First-principles data

Compound & Symmetry & Case & Theory & Remark & Result \\
\hline
Mn₃Pb₃P₂TeO₁₄ & P321 & neutral vacancy on the Pb sublattice (V_Pb), calculated in a cell of 46 atoms & GGA-PBEsol & not the ground state & total spin magnetic moment of the cell 28 μ_B; largest on-site spin moment 4.062 μ_B \\
AlFeGe & P4/nmm & (001) facet, 10.9 Å thick layer & r²SCAN & - & mean nearest-neighbour distance 2.420 Å; slab thickness d between the centres of the outermost atoms 8.396 Å; shortest interatomic distance 2.387 Å \\
Cu₃AgRu₂ & Amm2 & - & SevenNet-0 (machine-learned potential) & - & V/N 14 Å^3/atom \\
Hf5C4N & C2/m & (100) surface, 14.1 Å film & r²SCAN & - & surface energy per unit area 4.2 J m-2 \\
Zn₈S₃Se₃Te₂ & P3m1 & neutral vacancy on the Zn sublattice (V_Zn) (site 4 of 8), calculated in a cell of 48 atoms & HSE & doubtful & total spin magnetic moment of the cell 0.000 μ_B \\
Ga3Al5As8 & Pm & neutral As vacancy (site 5 of 8), 64-atom cell & HSE & - & calculated width of the largest electronic gap close to EF 1.210 eV; calculated occupied-unoccupied gap 0.000 eV \\
NbYO₄ & P2/c & (010) facet, 10.8 Å thick layer & BEEF-vdW & - & ionisation energy 7.3 eV \\
Al4PAsSb2 & Cm & (010) surface, 10.4 Å film & HSE & - & ionisation energy 5.6 eV \\
ZnHg₂Cd₂S₅ & I-4m2 & - & LDA & - & electron band mass 0.07 m0 \\
AlCoTi & Cmcm & (001) facet, 10.0 Å thick layer & mBEEF & - & vacuum work function 4.2 eV \\
AlGa₅P₃As₃ & P3m1 & neutral vacancy on the As sublattice (V_As) (site 1 of 3), calculated in a cell of 36 atoms & DSH & doubtful & calculated width of the largest electronic gap close to EF 0.760 eV; total spin magnetic moment of the cell 1 μ_B \\
CuAg & Cmmm & (001) facet, 6.9 Å thick layer & GGA-PBEsol & - & vacuum work function 4.3 eV \\
Al₃TiZr₂ & P6₃/mmc & (10-10) facet, 9.3 Å thick layer & BEEF-vdW & - & mean density of states in a window of roughly ±0.2 eV centred on EF 1.080 states/eV per atom \\
Al₄GaB₃N₈ & Cm & neutral vacancy on the Al sublattice (V_Al) (site 3 of 4), 48-atom cell, μi = μi(pure element) & r²SCAN+D3(BJ)-ATM & - & defect formation enthalpy ΔHf 8.7 eV \\
Bi2Fe4O9 & Pbam & N substituting for O (site 3 of 4), 1 in 18 & r²SCAN & not the ground state & total spin magnetic moment of the cell 37 μ_B; largest on-site spin moment 4.072 μ_B \\
IrCeSr₂O₆ & P2₁/c & (010) facet, 5.8 Å thick layer & HISS & - & magnetization M 0.1 μB per atom \\